Calculated properties

- AlB2-type titanium diboride (P6/mmm): PBEsol+DMFT maximum long-time d-shell magnetic moment in the paramagnetic phase 0.000 μB, largest instantaneous d-electron local moment 1.556 μB
- hexagonal perovskite barium nickel trioxide, substitutional Be on the O site (Be$_\text{O}$), sublattice concentration 1/18: PBEsol+DMFT maximum long-time d-shell magnetic moment in the paramagnetic phase 0.903 μB, largest instantaneous d-electron local moment 1.333 μB
- Ni$_{3}$Cu$_{4}$ (R3m), substitutional Ag on the Cu site (Ag$_\text{Cu}$) (site 1 of 4), with 25% silver: PBEsol+DMFT maximum long-time d-shell magnetic moment in the paramagnetic phase 0.340 μB, largest instantaneous d-electron local moment 1.021 μB
- Ba2LaRuO6 (#2): PBEsol+DMFT (remark: not the ground state) maximum long-time d-shell magnetic moment in the paramagnetic phase 2.399 μB, largest instantaneous d-electron local moment 2.710 μB
- cubic Laves phase NbCr$_{2}$: PBEsol+DMFT maximum long-time d-shell magnetic moment in the paramagnetic phase 0.240 μB, largest instantaneous d-electron local moment 2.006 μB
- γ-trisilicon tetranitride (Fd-3m), substitutional Pd on the Si site (Pd$_\text{Si}$) (6-fold site), with 4.17% palladium: PBEsol+DMFT maximum long-time d-shell magnetic moment in the paramagnetic phase 0.000 μB, largest instantaneous d-electron local moment 1.074 μB
- W$_{2}$Fe$_{3}$P (P6$_{3}$/mmc), substitutional S on the P site (S$_\text{P}$), sublattice concentration 1/6: PBEsol+DMFT maximum long-time d-shell magnetic moment in the paramagnetic phase 0.488 μB, largest instantaneous d-electron local moment 1.794 μB
- CrPd$_{5}$P (P4/mmm), neutral P vacancy (V$_\text{P}$), calculated in a cell of 28 atoms: PBEsol+DMFT maximum long-time d-shell magnetic moment in the paramagnetic phase 4.267 μB, largest instantaneous d-electron local moment 4.368 μB
- C15 TaV2 (Fd-3m): PBEsol+DMFT maximum long-time d-shell magnetic moment in the paramagnetic phase 0.207 μB, largest instantaneous d-electron local moment 1.869 μB, mass enhancement factor 1.163
- LaCrS3 (Pnma): PBEsol+DMFT maximum long-time d-shell magnetic moment in the paramagnetic phase 3.123 μB, largest instantaneous d-electron local moment 3.335 μB
- GaS (R-3m), Ti substituting for Ga, 7.14% Ti: PBEsol+DMFT maximum long-time d-shell magnetic moment in the paramagnetic phase 0.979 μB, largest instantaneous d-electron local moment 1.530 μB
- Pt$_{5}$NiAs (Pmmm): PBEsol+DMFT maximum long-time d-shell magnetic moment in the paramagnetic phase 0.598 μB, largest instantaneous d-electron local moment 1.071 μB
- Cu3NbS2Te2 (Cmm2), Cl substituting for Te, 1 in 8: PBEsol+DMFT maximum long-time d-shell magnetic moment in the paramagnetic phase 0.834 μB, largest instantaneous d-electron local moment 1.774 μB
- CrTiZrN$_{3}$ (I4mm), substitutional O on the N site (O$_\text{N}$) (next to 4 Cr, 1 Ti and 1 Zr), sublattice concentration 1/15: PBEsol+DMFT maximum long-time d-shell magnetic moment in the paramagnetic phase 2.644 μB, largest instantaneous d-electron local moment 3.025 μB
- MgV$_{4}$S$_{8}$ (F-43m), (001) surface, thickness t = 4.9 Å: PBEsol+DMFT maximum long-time d-shell magnetic moment in the paramagnetic phase 1.207 μB, largest instantaneous d-electron local moment 2.033 μB, mass enhancement factor 2.485
- TiTlSn (P21/m): PBEsol+DMFT maximum long-time d-shell magnetic moment in the paramagnetic phase 0.177 μB, largest instantaneous d-electron local moment 1.677 μB, mass enhancement factor 1.172
- TiIrGe (P-6m2), (11-20) surface, thickness t = 4.2 Å: PBEsol+DMFT maximum long-time d-shell magnetic moment in the paramagnetic phase 0.166 μB, largest instantaneous d-electron local moment 1.591 μB, mass enhancement factor 1.115
- GdMnGe$_{2}$O$_{7}$ (Cmme), neutral Gd-on-Mn antisite defect (Gd$_\text{Mn}$), calculated in a cell of 44 atoms: PBEsol+DMFT maximum long-time d-shell magnetic moment in the paramagnetic phase 3.917 μB, largest instantaneous d-electron local moment 3.993 μB
- ZrFe4Al8 (C2/m), neutral Al vacancy (12-fold site), 26-atom cell: PBEsol+DMFT maximum long-time d-shell magnetic moment in the paramagnetic phase 1.069 μB, largest instantaneous d-electron local moment 1.971 μB
- TiV3O6 (R3m): PBEsol+DMFT maximum long-time d-shell magnetic moment in the paramagnetic phase 0.538 μB, largest instantaneous d-electron local moment 1.672 μB
- Na2CoS2 (Ibam), Sb substituting for S, 1 in 12: PBEsol+DMFT maximum long-time d-shell magnetic moment in the paramagnetic phase 1.817 μB, largest instantaneous d-electron local moment 2.049 μB
- Mg$_{3}$RhPt$_{2}$In$_{3}$ (P-62m), (10-10) surface, thickness t = 6.7 Å: PBEsol+DMFT maximum long-time d-shell magnetic moment in the paramagnetic phase 0.065 μB, largest instantaneous d-electron local moment 1.091 μB, mass enhancement factor 1.021
- Cs$_{2}$Rh$_{2}$NiS$_{4}$, (110) surface slab, with a thickness of about 8 Å, orientation given in the ordered crystal's own axes: PBEsol+DMFT maximum long-time d-shell magnetic moment in the paramagnetic phase 0.420 μB, largest instantaneous d-electron local moment 1.255 μB
- MnAl$_{5}$ (P-62m): PBEsol+DMFT maximum long-time d-shell magnetic moment in the paramagnetic phase 0.401 μB, largest instantaneous d-electron local moment 2.045 μB